Computed values

bixbyite In2O3, vanadium-on-indium substitution, charge 0, spin 1, on the In site with 6 O at a mean 2.19 Å, about C2 symmetry, nucleus: In with 6 O at 2.12 to 2.25 Å, 3.35 Å from the atom with the most spin, mean of 2 alike; PBEsol on HSE06 geometries (remark: the isotropic part lacks core polarization); A_iso(¹¹⁵In) 109 MHz; ¹¹⁵In anisotropic HF coupling A_aniso (A∥ = A_iso + 2A_aniso) 0.78 MHz